compound & space group & case & theory & remark & result \\
\hline
Zr2Pt3S5Se5 & No. 156 & neutral vacant zirconium site (next to 6 S), 45-atom cell, μi = μi(pure element) & HSE06+D3(BJ) & doubtful: it includes the strain energy of another functional's geometry & formation energy E_f 10.44 eV \\
NiAgF2 & No. 166 & (11-20)-oriented surface, 5.8 Å thin film & PBEsol & - & vacuum work function 4.62 eV \\
SiO2 & Ama2 & P substituting for O (site 3 of 3), 1 in 24 & r2SCAN & - & net μ_spin per cell 1 μB; largest atomic spin magnetic moment 0.444 μB \\
Au5Sb3 & No. 25 & phosphorus replacing antimony (site 1 of 3), 1-in-12 replacement & HSE06 & doubtful & electronic density of states near the Fermi level (within about 0.4 eV) 0.269 states/eV per atom \\
corundum-type V2O3 & - & tungsten replacing vanadium, 1-in-16 replacement & HSE06 & - & net μ_spin per cell 27 μB; largest atomic spin magnetic moment 1.664 μB \\
Mg2Cd4Se5Te & P1 & I substituting for Se (site 5 of 5), 1 in 20 & LDA & - & calculated width of the largest electronic gap close to EF 0.745 eV; calculated E_LUMO − E_HOMO 0.000 eV \\
AgCu2Al4 & I4mm & - & EAM (force field) & - & lowest zone-center optical phonon frequency (negative if imaginary) 60.74 cm-1 \\
TiTa8 & No. 139 & (100)-oriented surface, 14.7 Å thin film & HSE06 & - & vacuum work function 3.79 eV \\
Mn2TiCrTe6 & No. 146 & - & LDA & - & electronic density of states near the Fermi level (within about 0.4 eV) 0.604 states/eV per atom; spin polarization near the Fermi level 13.45 %; largest atomic spin magnetic moment 4.188 μB \\
ScAu2Zn & No. 225 & yttrium replacing scandium, 1-in-8 replacement & PBEsol & - & substitution energy E_sub 0.03 eV \\
Ba2La2NiTe2O12 & No. 148 & neutral vacant oxygen site (next to 1 Te), calculated in a cell of 38 atoms & PBEsol+DMFT & - & largest long-lived d-shell local moment in the paramagnetic state 1.864 μB; maximum equal-time d-shell moment 1.904 μB \\
Cd4Hg2Se3Te3 & No. 6 & neutral vacant mercury site (site 2 of 2), 24-atom cell, μi = μi(pure element) & HSE06 & doubtful: it includes the strain energy of another functional's geometry & formation energy E_f 2.62 eV \\
VWIr2 & No. 74 & - & BEEF-vdW & - & atomic volume 14.7 Å3/atom \\
CoMnVS4 & No. 8 & - & optB88-vdW & - & electronic density of states near the Fermi level (within about 0.4 eV) 0.574 states/eV per atom; spin polarization near the Fermi level -11.91 %; largest atomic spin magnetic moment 1.176 μB \\
dolomite-type CaB2SnO6 & - & - & SevenNet-0 (machine-learned potential) & - & ΔHf -2.46 eV per atom \\
MgSn2O3 & No. 59 & isolated sheet, 1-layer-thick film & r2SCAN+D3(BJ) & - & electron affinity χ 2.53 eV \\